{"compound": "bare TiN (100) substrate", "system": "S atom (bonded to H and C, and to Ti of the surface) of intact adsorbed HexSH, adsorbed at an areal density of 0.86/nm²", "method": "r2SCAN ΔSCF on r2SCAN+rVV10 geometries", "remark": "its lab check passed, but had no case like this", "S 2p3/2 core-level binding energy relative to E_F (calibrated against one experimental peak) [eV]": 164.38}
{"compound": "bare Ir(111)", "system": "S atom (bonded to 3 Ir of the surface) of adsorbed atomic S, coverage 0.98 per nm²", "method": "PBEsol ΔSCF on r2SCAN+rVV10 geometries", "S 2p3/2 core-level binding energy relative to E_F (calibrated against one experimental peak) [eV]": 162.18}